| crystal | symmetry | system | theory | remark | result |
|---|---|---|---|---|---|
| rhombohedral potassium metaniobate | - | -2% biaxial strain in the (11-20) plane | AM05 | - | calculated minimum direct band gap 2.594 eV |
| BeHg3S4 | P-43m | - | rSCAN | - | formation energy -0.42 eV atom⁻¹ |
| Fr6H2Br3Cl | Cm | - | DFT-PBEsol | - | Hill-averaged shear modulus G_H 5.44 GPa; Young's modulus E in the Hill approximation 13.95 GPa; frequency of the highest optical mode at Γ in the computed cell 527.9 cm^-1; formation energy referenced to the P-3m1 phases of Fr3HCl2 and Fr3HBr2 1.142 meV atom⁻¹; polycrystalline Poisson's ratio ν (Hill average) 0.281; longitudinal wave speed c_L in a polycrystal 1.849 km/s |
| MgCdZr2Zn2 | Imma | - | DFT-HSE06 | - | formation energy -0.14 eV atom⁻¹ |
| NaCdIrH6 (sodium cadmium iridium hydride) | F-43m | - | DFT-r2SCAN | - | harmonic mean of the directional hole effective masses 1.075 m0 |
| Co4Ni4As3P | I4mm | - | DFT-HSE06 | - | average volume per atom 11.7 A^3/atom |
| intermetallic Sc3Pb | P6_3/mmc | - | DFT-r2SCAN | - | average volume per atom 23.5 A^3/atom |
| In4B2P3As3 | P3m1 | at 4 GPa | DFT-r2SCAN | - | average volume per atom 21.1 A^3/atom |
| D019 WIr3 | P6_3/mmc | - | DFT-PBEsol | - | calculated E_g 0.00 eV |
| WHfMoO6 (tungsten hafnium molybdenum oxide) | P1 | - | DFT-PBEsol | not the ground state | formation energy -1.99 eV atom⁻¹ |
| BeAg2I4 (beryllium silver iodide) | I-42m | - | DFT (LDA) | - | calculated E_g 2.20 eV |
| SrCaS6 (strontium calcium sulfide) | P-4 | - | DFT-HSE06 | - | calculated E_g 2.58 eV |
| Cd5S4Se | R3m | - | DFT-r2SCAN | - | wavenumber of the lowest-lying optical phonon at the Brillouin zone centre (negative if imaginary) 26.37 cm^-1 |
| GaAl4N5 | I-4 | - | LMBJ | doubtful | harmonic mean of the directional hole effective masses 0.727 m0 |
| Mg2AsSbO6 | R-3 | - | SevenNet-l3i5 (machine-learned potential) | - | wavenumber of the lowest-lying optical phonon at the Brillouin zone centre (negative if imaginary) -204.9 cm^-1 |
| intermetallic Ti5Ru | Cmmm | - | r²SCAN+SOC | - | average volume per atom 16.3 A^3/atom |